{"compound": "trigonal ordered LaPd2In0.5Al0.5", "space_group": "P-3m1", "method": "r²SCAN", "mean net atomic charge of La from Bader analysis [e]": 1.55, "mean net atomic charge of Pd from Bader analysis [e]": -1.13, "mean net atomic charge of In from Bader analysis [e]": 0.28, "mean net atomic charge of Al from Bader analysis [e]": 1.13}
{"compound": "tetragonal Ca2 Ga3 Mg1 Pt4", "space_group": "P-4m2", "method": "r²SCAN", "size of the Mg NMR quadrupolar coupling CQ [MHz]": 0.376, "highest NQR transition frequency for Mg [MHz]": 0.113}
{"compound": "monoclinic Ca2 Co1 O6 V1", "space_group": "P2_1/m", "method": "r2SCAN+U", "electron effective mass me* along the b direction [mₑ]": 2.6, "effective electron mass m*e (∥ [101]) [mₑ]": 2.7, "effective electron mass m*e (∥ [10−1]) [mₑ]": 5.6}
{"compound": "monoclinic ordered La3GeTe1.5S0.5", "space_group": "C2/m", "method": "r2SCAN+rVV10", "average volume per atom [Å3/atom]": 31}
{"compound": "TaNi6Zn", "space_group": "P-6m2", "method": "r²SCAN", "Ta 5d projected DOS at the Fermi level (states/eV per Ta atom)": 0.27, "Ni 3d projected DOS at the Fermi level (states/eV per Ni atom)": 0.40, "Zn 3d projected DOS at the Fermi level (states/eV per Zn atom)": 0.015}
{"compound": "K2Rh2NpSe6", "space_group": "C2/m", "method": "r2SCAN+rVV10", "closest Rh–Se contact distance [Å]": 2.51, "closest Np–Se contact distance [Å]": 2.80, "closest K–Se contact distance [Å]": 3.22}
{"compound": "triclinic C16H13N3S", "space_group": "P-1", "method": "r2SCAN+rVV10", "occupation n_3p per S atom": 3.9, "centre of gravity of the occupied S 3p states with respect to the top of the valence band [eV]": -2.53}
{"compound": "hexagonal Ga1 Pt1 Zn2", "space_group": "P6_3/mmc", "method": "r²SCAN", "mean net atomic charge of Pt from Bader analysis [e]": -1.42, "mean net atomic charge of Zn from Bader analysis [e]": 0.43, "mean net atomic charge of Ga from Bader analysis [e]": 0.56}